{"compound": "bare (100) face of TiN", "system": "full inhibitor layer of 1,3-dimethylimidazol-2-ylidene (bound by IMe → C5H7N2* + ½ H2), surface cell area 1.78 nm², 3.4 molecules nm⁻²", "method": "rev-vdW-DF2//r2SCAN+rVV10", "remark": "r2SCAN+rVV10 missed its lab check on layers' densities and losses", "average reaction energy per molecule [eV]": -1.30, "reaction energy for returning the most weakly bound molecule to the layer [eV]": -1.16}